Simulation summary

| Formula | System | Theory | Remark | ¹¹⁵In nuclear quadrupole coupling constant (C_Q) [MHz] | Electric field gradient asymmetry parameter |
|---|---|---|---|---|---|
| amorphous InGaZnO4 of low density (5.24 g/cm³) | In atom (with a share of the trapped electrons; neighbours O at 2.16, 2.17, 2.32 and 2.39 Å; nearest metal Ga at 2.64 Å; 2.59 Å from the defect) at an O vacancy holding one H (charge -1; as H on metal; the missing O was bonded to 2 Ga and 1 Zn; nearest metals Ga at 2.0 Å, Ga at 2.2 Å, In at 2.6 Å, Zn at 2.6 Å and Ga at 3.3 Å) | r2SCAN meta-GGA | such values missed their lab check, which had only other elements; a learned potential made the glass; it may ionize in a larger cell; metals trap two of the electrons, and in HSE06 such forms are almost never as stable as charge +1 | -251 | 0.63 |